DFT results

We ran HSE06 on Ag on Si's site in 3C-SiC [F-43m] (3C polytype, charge +1, spin 1, about C3v symmetry, nucleus: Ag with 4 C at 2.13 to 2.14 Å, part of the defect, 2.13 Å from the atom with the most spin) (remark: transition-metal guests' couplings missed their lab check; the orbital term is left out, and may be large) and found that its ¹⁰⁷Ag dipolar hyperfine coupling T (A_∥ = a_iso + 2T) is 12.5 MHz. We ran r2SCAN on HSE06 geometries on Ag on Ge's site in rutile GeO2 [P42/mnm] (charge 0, spin 1/2, about D2h symmetry, nucleus: Ag with 6 O at 1.96 to 2.05 Å, part of the defect and with the most spin) (remark: transition-metal guests' couplings missed their lab check; the orbital term is left out, and may be large) and found that its ¹⁰⁷Ag dipolar hyperfine coupling T (A_∥ = a_iso + 2T) is -26.8 MHz.